Si, indium–hydrogen complex (In_Si–H_i), charge 0, C1 but nearly Cs symmetry, atom: the defect's H, with 1 Si and 1 In as neighbours by r²SCAN → bond angle Si-H-In 149 degrees